Calculated properties

Calculations on TiO in P-6m2 with r²SCAN+U yield a bulk modulus B$_0$ of 249 GPa. Calculations on MnNi$_2$Al$_3$ in P$\bar{3}$m1, #164 with r²SCAN yield a bulk modulus B$_0$ of 142 GPa. With r²SCAN, we obtain for Be$_2$Si$_3$C$_4$ in P$\bar{4}$m2, #115 a bulk modulus B$_0$ of 223 GPa. Calculations on LaYZnGaGeAsO2 in R3m with r²SCAN+rVV10 yield a bulk modulus B$_0$ of 93 GPa. Calculations on Ac2CuSbSe5 in Pnma with r²SCAN+rVV10 yield a bulk modulus B$_0$ of 58 GPa. Calculations on Cs$_2$AgIn$_2$GaTe$_6$ in C2/c, #15 with r²SCAN yield a bulk modulus B$_0$ of 21 GPa. Calculations on MgBe$_3$Se$_4$ in P$\bar{4}$3m, #215 with r²SCAN+rVV10 yield a bulk modulus B$_0$ of 72 GPa. With r²SCAN, we obtain for Ba$_3$PbMn$_3$O$_{10}$ in Cmc2$_1$, #36 a bulk modulus B$_0$ of 91 GPa. With r²SCAN, we obtain for Hf$_2$TiB$_6$ in P6/mmm, #191 a bulk modulus B$_0$ of 257 GPa. With r²SCAN, we obtain for BaSiC in F-43m a bulk modulus B$_0$ of 24 GPa. Calculations on Li2Rh in P63/mmc with r²SCAN yield a bulk modulus B$_0$ of 57 GPa. With r²SCAN, we obtain for Ni$_3$Be$_2$Si in P$\bar{3}$m1, #164 a bulk modulus B$_0$ of 208 GPa.